Simulation summary

We ran HSE06, as a correction to r2SCAN on the ilmenite-type CdTiO3(0001) surface (remark: about 1.3 eV more on a face of like energy) and found that its EA (HSE06) is 1.81 eV and its ionisation energy (IE) of the most stable crystal face calculated with HSE06 is 6.47 eV.

We ran a search for hops corrected in HSE06 (with a learned potential, which alone relaxed some or all structures) on double perovskite Ba2NiMoO6 (ion: O, by: vacancy, directions: 1) and found that its E_m(V_O) along the lowest-barrier path (HSE06) is 1.26 eV.

We ran r2SCAN on the (100) surface plane of zinc tin oxide (Zn2SnO4) (P4122) and found that its surface energy per unit area is 1.18 J/m².

When the (110) surface plane of barium gold oxide (BaAu2O4) (I41/a) is calculated with r2SCAN, the surface energy per unit area is 1.17 J/m².

We ran r2SCAN on the intermetallic TaRuPd2(212) surface (P4/mmm) and found that its WF is 4.49 eV.

We ran r2SCAN on calcium titanium tin selenide (Ca7TiSn4Se16) (C2/m) and found that its total magnetic moment per atom is 0.00 μB/atom.

When Cu2ZnSiSeS3 (Cm) is calculated with r2SCAN (remark: no self-trapped carrier was found), the self-trapping energy for holes is 0.00 eV.

We ran r2SCAN on manganese cobalt phosphide (MnCoP2) (Pmc21) and found that its atomic volume is 11.7 A^3/atom.

We ran r2SCAN on pyrochlore Bi2Sn2O7 (Fd-3m) and found that its density is 8.49 g cm⁻³, its signed distance to the hull of all other phases (positive above) is 21 meV atom⁻¹ and its cohesion energy is 4.39 eV/atom.

We ran r2SCAN on cesium lanthanum vanadium oxide (Cs3LaV2O8) (P-3m1) and found that its atomic volume is 20.2 A^3/atom.

When magnesium cadmium oxide (MgCdO2) (P3m1) is calculated with r2SCAN (remark: or more), the minimum energy separation to the next conduction band for states near the CBM is 5.00 eV and the energy separation to the next conduction band at the CBM is 5.00 eV.

We ran r2SCAN on the (010) surface of Mg3Te2Se (Cc) (against: CdTe) and found that its ionization potential (semilocal DFT) is 6.16 eV and its semilocal EA is 3.21 eV.

We ran an optimally tuned hybrid (PBE-based, with a spin-orbit correction) on magnesium cadmium zinc telluride (Mg2CdZn2Te5) (C2) and found that its computed difference between the minimum direct gap and the fundamental gap with the optimally tuned hybrid functional is 0.00 eV.

We ran a fit to the RPA's screening (on r2SCAN's bands) on Ca2Sn2As3P (C2) and found that its range-separation parameter μ is 1.16 Å⁻¹.

We ran optB86b-vdW on niobium selenide (NbSe5) (Cmcm) and found that its total magnetic moment per atom is 0.00 μB/atom.

We ran r2SCAN on the intermetallic ZrFe4Al(210) surface (F-43m) and found that its surface energy per unit area is 2.22 J/m².